DFT results

DFT-PBE predicts that orthorhombic ordered InTe0.5S0.5 [Fmmm] (+2% biaxial strain in the (100) plane) (remark: doubtful: the gap is so narrow that the bands may be crossed or inverted) has a calculated smallest direct gap of 0.138 eV.

Measurements on MgF2 (P42/mnm) at ambient pressure find a band gap of 12.0 eV. GW (G0W0 from LDA) predicts that fluorite-type magnesium fluoride (at 4 GPa) has a calculated band gap of 11.1 eV.

DFT-PBE gives rhombohedral iron cobalt silicide FeCoSi4 [R-3m] a density of states within about 0.4 eV of the Fermi level of 0.575 states/eV per atom.

DFT (LDA) gives cubic vanadium indium nitride V3InN4 [Pm-3m] (remark: not the ground state) a density of states within about 0.2 eV of the Fermi level of 0.903 states/eV per atom, a spin polarisation near the Fermi level of 42.32 % and a largest spin moment on one atom of 0.785 μB.

DFT-PBE predicts that SnSiO4 [Fmmm] (at 6 GPa) (remark: doubtful) has a calculated smallest direct gap of 2.707 eV.

DFT-r2SCAN gives rock-salt lead telluride (-2.4% uniaxial strain along [001]) an energy relative to the unstrained cell of 8.261 meV/atom and a uniaxial stress, positive in tension of -3.299 GPa.

PW91 predicts that orthorhombic ordered Zr0.25Ti0.75Si [Pmm2] (remark: doubtful: it includes the strain energy of another functional's geometry) has an energy of formation of -0.5 eV/atom.

DFT-PBEsol predicts that a 2D sheet of SSeTi (+2.4% uniaxial strain in its plane, at right angles to a shortest lattice vector) has a work function of 5.5 eV.

DFT-PBE gives orthorhombic potassium lanthanum tin oxide KLaSn2O6 [Amm2] a calculated band gap of 1.1 eV.

DFT-PBEsol gives MgRuP2 [R3m] a mean Fermi velocity of 3.551 10⁵ m/s.

DFT-PBE gives tetragonal Mo-Ag compound Mo4Ag [I4/mmm] a density of states within about 0.2 eV of the Fermi level of 0.912 states/eV per atom.

DFT-PBEsol gives Zn4ZrSb2As2 [P4/mmm] (+3% biaxial strain in the (001) plane, other dimensions held) a density of states within about 0.2 eV of the Fermi level of 0.307 states/eV per atom and a mean in-plane stress, positive in tension of 3.856 GPa.

DFT-PBE gives monoclinic Hf2I3P3 [Pm] (+1.6% biaxial strain in the (001) plane) a density of states within about 0.2 eV of the Fermi level of 0.180 states/eV per atom.

DFT-PBEsol predicts that tetragonal ordered AlP0.25As0.5Sb0.25 [I-42m] (remark: without LO-TO splitting) has a top optical phonon of 408 cm-1.

DFT-PBEsol predicts that orthorhombic Ca-Ag-In compound Ca2AgIn [Amm2] has a density of states within about 0.2 eV of the Fermi level of 0.797 states/eV per atom and a mean Fermi velocity of 3.899 10⁵ m/s.

PBE+D3(BJ) gives WMoS4 [P-6m2] a volume of 17 Å³/atom.

DFT-PBEsol gives AgBiSeTe [R3m] (+2.4% biaxial strain in the (11-20) plane, other dimensions held) (remark: doubtful: the k-points may have missed a band edge, or a crossing of bands) a mean electron mass of 0.39 m_e.

DFT-PBE predicts that trigonal BrCrLiP [P3m1] has a largest spin moment on one atom of 2.760 μB.

revTPSS predicts that a 2D sheet of ordered HfSe1.5S0.5 (+0.8% uniaxial strain along a shortest lattice vector) has a mean electron mass of 0.33 m_e.

MACE-MPA-0 (machine-learned potential) predicts that trigonal lead zinc selenide Pb2ZnSe3 [P3m1] (remark: without LO-TO splitting) has a top optical phonon of 187 cm-1.

DFT-PBE predicts that cubic ordered Ba0.5Sr0.5Hf0.5Ti0.5O3 [F-43m] (remark: without LO-TO splitting) has a top optical phonon of 785 cm-1.

PBE+D3(BJ) predicts that AlBNP [P-6m2] has a lattice constant a of 3.161 Å, a lattice constant c of 6.476 Å, a density of 2.453 g/cm³ and a mean distance to the nearest neighbour of 1.825 Å.

DFT-PBE predicts that rhombohedral scandium gallium aluminum sulfide ScGaAl2S6 [R3] has a volume of 19 Å³/atom.

vdW-DF-cx predicts that orthorhombic tungsten titanium vanadium sulfide W2TiVS8 [Pmm2] has a density of states within about 0.4 eV of the Fermi level of 0.482 states/eV per atom.